Calculated properties

- triclinic Ba2PuPoO6 (space group P-1): r2SCAN+U first-neighbor distance r(Pu–O) 2.23 Å, first-neighbor distance r(Po–O) 2.24 Å, first-neighbor distance r(Ba–O) 2.68 Å
- triclinic TaSe4At (space group P-1): r2SCAN+rVV10 minimum Se–Se interatomic distance 2.49 Å, first-neighbor distance r(Ta–Se) 2.63 Å, first-neighbor distance r(Se–At) 3.03 Å
- tetragonal Ca2IrAuC (space group P4/mmm): r2SCAN first-neighbor distance r(Ir–C) 1.90 Å, first-neighbor distance r(Ca–C) 2.56 Å, first-neighbor distance r(Ca–Au) 3.19 Å
- triclinic C10H20Cl2CuN4O10 (space group P-1): r2SCAN+rVV10 first-neighbor distance r(H–O) 0.97 Å, first-neighbor distance r(H–C) 1.08 Å, first-neighbor distance r(C–O) 1.25 Å, first-neighbor distance r(N–C) 1.34 Å, first-neighbor distance r(C–Cl) 1.72 Å, first-neighbor distance r(Cu–O) 1.95 Å
- tetragonal Sr2Au4In3Sn (space group P-4m2): r2SCAN first-neighbor distance r(Au–In) 2.70 Å, first-neighbor distance r(Au–Sn) 2.81 Å, first-neighbor distance r(Sr–Au) 3.60 Å
- BaSr4Cu2N4 (space group P4/ncc): r2SCAN first-neighbor distance r(Cu–N) 1.85 Å, first-neighbor distance r(Sr–N) 2.55 Å, first-neighbor distance r(Ba–N) 2.94 Å
- orthorhombic Y2NiRh2Si3 (space group Amm2): r2SCAN first-neighbor distance r(Ni–Si) 2.26 Å, first-neighbor distance r(Rh–Si) 2.38 Å, first-neighbor distance r(Y–Si) 2.96 Å, first-neighbor distance r(Y–Ni) 3.00 Å
- rhombohedral Ti3TeS8 (space group R-3m): r2SCAN+rVV10 first-neighbor distance r(Ti–S) 2.44 Å, first-neighbor distance r(Te–S) 2.57 Å
- rhombohedral LiScIn4S8 (space group R3m): r2SCAN first-neighbor distance r(Li–S) 2.43 Å, first-neighbor distance r(In–S) 2.50 Å, first-neighbor distance r(Sc–S) 2.53 Å
- rhombohedral Sc2SbSe (space group R-3m): r2SCAN first-neighbor distance r(Sc–Se) 2.79 Å, first-neighbor distance r(Sc–Sb) 2.89 Å
- monoclinic CsRbGeS3 (space group C2/m): r2SCAN+rVV10 first-neighbor distance r(Ge–S) 2.15 Å, first-neighbor distance r(Rb–S) 3.27 Å, first-neighbor distance r(Cs–S) 3.48 Å
- SrPbIn2I6 (space group R3): r2SCAN+rVV10 first-neighbor distance r(Pb–I) 3.20 Å, first-neighbor distance r(Sr–I) 3.24 Å, first-neighbor distance r(In–I) 3.46 Å
- LaYSbAs (space group R3m): r2SCAN+rVV10 first-neighbor distance r(Y–As) 2.98 Å, first-neighbor distance r(La–As) 3.07 Å, first-neighbor distance r(Y–Sb) 3.09 Å
- orthorhombic Cu3ZnGa (space group Cmcm): r2SCAN first-neighbor distance r(Cu–Ga) 2.51 Å, first-neighbor distance r(Cu–Zn) 2.52 Å, minimum Cu–Cu interatomic distance 2.54 Å
- rhombohedral NaOsCl6 (space group R-3): r2SCAN+rVV10 first-neighbor distance r(Os–Cl) 2.31 Å, first-neighbor distance r(Na–Cl) 2.80 Å
- orthorhombic Nb4Mo3Re (space group Pmmm): r2SCAN first-neighbor distance r(Nb–Mo) 2.77 Å, first-neighbor distance r(Nb–Re) 2.77 Å